Zr3Ir2In3 [P-62m] | HISS | DOS near EF (about ±0.2 eV): 0.252 states/eV per atom